Calculated properties

According to PBEsol on r²SCAN+rVV10 geometries, N-bound H⁺ at the 180° (213̄0) DW in wz-GaN (kinked IDB*, kink spacing 2½ cells, migrating by kink motion, charge state +1, one defect per 87 Å² of wall) (remark: not checked against measurements; uncorrected for its images' field, which can attract the wall) has a barrier for the wall to step through the defect (easier direction) of 0.758 eV, a barrier for the wall to step through the defect (harder direction) of 0.762 eV, a highest overall climb for the wall to pass the defect (easier direction) of 1.674 eV and a highest overall climb for the wall to pass the defect (harder direction) of 1.730 eV.
According to r²SCAN+rVV10, Yb dopant on the Al sublattice at the (101̄0)-plane 180° domain wall in wurtzite AlN (zigzag IDB* wall, defect charge q = 0, A_wall = 93 Å² per defect, flat-wall switching path) (remark: not checked against measurements) has a barrier for the wall to step through the defect (easier direction) of 3.225 eV, a barrier for the wall to step through the defect (harder direction) of 3.345 eV, a highest overall climb for the wall to pass the defect (easier direction) of 3.307 eV, a highest overall climb for the wall to pass the defect (harder direction) of 3.345 eV and a barrier for the same area of wall without the defect of 3.109 eV.